Simulation summary

1. In4GaP5 [I-4], ε_[100] = -3%, uniaxial: MACE-MPA-0 (machine-learned potential) atomic volume 25.3 Å^3/atom
2. Li2RaSiS4 [I-42m]: PBEsol+SOC ΔEf -1.39 eV atom⁻¹
3. MgCN2 [P6_3/mmc]: DFT-HSE06 calculated E_gap 4.97 eV
4. NiSiGe [F-43m]: WC calculated E_gap 0.00 eV
5. ZrTiS4 [P-3m1], -2.25% biaxial strain in the (0001) plane: HSE06+D3(BJ) calculated E_gap 0.88 eV
6. WAl [P63/mmc]: optB88-vdW atomic volume 15.6 Å^3/atom
7. Fe3MoAl2 [P3m1]: DFT-r2SCAN crystal density 6.668 g/cm^3, average distance from each atom to its closest neighbor 2.515 Å, lattice parameter along the a axis 4.160 Å, lattice parameter c 5.274 Å, mean bond length at the Fe site for 14-fold coordination 2.757 Å, mean bond length at the Mo site for 14-fold coordination 2.767 Å
8. V5Ni [Cmmm]: PET-OMat-S (machine-learned potential) atomic volume 13.0 Å^3/atom